tetragonal MgAg₂SiSe₄ (space group I4̄, #82) | PBEsol | heat of formation -0.5 eV atom⁻¹
tetragonal Ta₂NbIn (space group P4/mmm, #123) | OFR2 | heat of formation 0.0 eV atom⁻¹